Computed values

## BaUTe4 (C2/m)
r²SCAN+rVV10 results
Te–Te nearest-neighbor distance: 2.76 Å
NN U–Te separation: 3.16 Å
NN Ba–Te separation: 3.45 Å

## ordered Ba0.75Sr0.25Zn2 (P3m1, #156)
r2SCAN results
Zn–Zn nearest-neighbor distance: 2.63 Å
NN Sr–Zn separation: 3.30 Å
NN Ba–Zn separation: 3.34 Å

## Ca-Cu-Ga compound Ca3Cu2Ga7 (R-3m, #166)
r2SCAN results
NN Cu–Ga separation: 2.50 Å
Ga–Ga nearest-neighbor distance: 2.68 Å
NN Ca–Cu separation: 3.17 Å
NN Ca–Ga separation: 3.20 Å

## calcium lanthanum telluride (CaLa2Te4) (P2/m, #10)
r²SCAN+rVV10 results
NN Ca–Te separation: 3.15 Å
NN La–Te separation: 3.18 Å

## Ti-Fe-Ir compound TiFe2Ir (F-43m, #216)
r2SCAN results
Fe–Fe nearest-neighbor distance: 2.59 Å
NN Ti–Fe separation: 2.59 Å
NN Ti–Ir separation: 2.59 Å

## yttrium platinum selenide (Y4PtSe3) (Cmmm, #65)
r2SCAN results
NN Y–Pt separation: 2.78 Å
NN Y–Se separation: 2.89 Å

## Sr-Ca-Mg compound SrCa2Mg2 (P4/mbm, #127)
r2SCAN results
NN Ca–Mg separation: 3.38 Å
Sr–Sr nearest-neighbor distance: 3.74 Å

## francium aluminum telluride (FrAlTe2) (C2/c, #15)
r²SCAN+rVV10 results
NN Al–Te separation: 2.63 Å
NN Fr–Te separation: 4.00 Å

## MnAmSe2O6Cl (P-1, #2)
r²SCAN+U results
NN Se–O separation: 1.70 Å
NN Mn–O separation: 2.14 Å
NN Am–O separation: 2.37 Å
NN Mn–Cl separation: 2.64 Å

## Cu-Au compound CuAu (Imma, #74)
r2SCAN results
Cu–Cu nearest-neighbor distance: 2.61 Å
NN Cu–Au separation: 2.67 Å

## Ca-La-Au compound CaLa3Au4 (I4/mmm, #139)
r2SCAN results
NN La–Au separation: 3.19 Å
NN Ca–Au separation: 3.23 Å

## RbNp(SO4)2 (P21/c)
r2SCAN results
NN S–O separation: 1.47 Å
NN Np–O separation: 2.45 Å
NN Rb–O separation: 3.03 Å

## rubidium sodium gallium antimonide (Rb2NaGaSb2) (Ibam, #72)
r²SCAN+rVV10 results
NN Ga–Sb separation: 2.75 Å
NN Na–Sb separation: 3.14 Å
NN Rb–Sb separation: 3.59 Å

## Na2MgMnO4 (P2/m)
r²SCAN+U results
NN Mn–O separation: 1.91 Å
NN Mg–O separation: 2.06 Å
NN Na–O separation: 2.28 Å

## copper gallium titanium selenide (CuGaTiSe3) (Cmcm, #63)
r2SCAN results
NN Cu–Se separation: 2.36 Å
NN Ti–Se separation: 2.61 Å
NN Ga–Se separation: 3.06 Å

## C6H18Cl2N2O2 (P-1, #2)
r²SCAN+rVV10 results
NN H–O separation: 0.98 Å
NN H–N separation: 1.03 Å
NN C–H separation: 1.09 Å
NN C–O separation: 1.42 Å
NN H–Cl separation: 2.05 Å

## KCaFeCl5 (C2/c)
r²SCAN+U+rVV10 results
NN Fe–Cl separation: 2.32 Å
NN Ca–Cl separation: 2.63 Å
NN K–Cl separation: 3.03 Å

## cesium chromium uranium sulfide (CsCrUS4) (P-1, #2)
r²SCAN+rVV10 results
NN Cr–S separation: 2.25 Å
NN U–S separation: 2.67 Å
NN Cs–S separation: 3.37 Å

## C7H5LaO7S (P-1)
r²SCAN+rVV10 results
NN H–O separation: 0.97 Å
NN H–C separation: 1.08 Å
NN C–O separation: 1.25 Å
C–C nearest-neighbor distance: 1.38 Å
NN O–S separation: 1.46 Å
NN La–O separation: 2.44 Å

## PtLa6Se2S3 (C2/m, #12)
r²SCAN+rVV10 results
NN La–S separation: 2.91 Å
NN La–Pt separation: 2.92 Å
NN La–Se separation: 3.02 Å

## Ti-Ni-Pt compound Ti2NiPt (P4/mmm, #123)
r2SCAN results
NN Ti–Ni separation: 2.71 Å
NN Ti–Pt separation: 2.71 Å

## Sr-Ni-In compound SrNi4In (F-43m, #216)
r2SCAN results
Ni–Ni nearest-neighbor distance: 2.48 Å
NN Ni–In separation: 2.95 Å
NN Sr–Ni separation: 2.96 Å

## C12H12N4O3 (P-1, #2)
r²SCAN+rVV10 results
NN H–O separation: 0.97 Å
NN H–N separation: 1.02 Å
NN C–H separation: 1.08 Å
NN C–O separation: 1.23 Å
NN C–N separation: 1.29 Å
C–C nearest-neighbor distance: 1.39 Å

## KTl3V2Cl9 (C2/m)
r²SCAN+U+rVV10 results
NN V–Cl separation: 2.34 Å
NN K–Cl separation: 2.97 Å
NN Tl–Cl separation: 3.28 Å

## ZrCu7Ga5 (Imm2)
r2SCAN results
Cu–Cu nearest-neighbor distance: 2.44 Å
NN Cu–Ga separation: 2.47 Å
NN Zr–Ga separation: 2.85 Å

## Sc2Ni17 (R-3m)
r2SCAN results
Ni–Ni nearest-neighbor distance: 2.33 Å
NN Sc–Ni separation: 2.83 Å

## C6H12N2O4 (P21, #4)
r²SCAN+rVV10 results
NN H–O separation: 1.00 Å
NN H–N separation: 1.02 Å
NN C–H separation: 1.09 Å
NN C–O separation: 1.24 Å

## Sc6Pt13In4 (Im-3m)
r2SCAN results
NN Pt–In separation: 2.70 Å
NN Sc–Pt separation: 2.79 Å

## C12H14Fe2N4O4S2 (P-1, #2)
r²SCAN+rVV10 results
NN C–S separation: 1.82 Å

## ordered Li2Se0.5S0.5 (I41/amd, #141)
r2SCAN results
NN Li–S separation: 2.49 Å
NN Li–Se separation: 2.56 Å

## Y-Co-Ir compound YCoIr (Imma, #74)
r2SCAN results
Co–Co nearest-neighbor distance: 2.50 Å
NN Co–Ir separation: 2.60 Å
NN Y–Co separation: 2.95 Å

## calcium lutetium niobium oxide (Ca2LuNbO6) (P21/c, #14)
r2SCAN results
NN Nb–O separation: 1.99 Å
NN Lu–O separation: 2.19 Å
NN Ca–O separation: 2.32 Å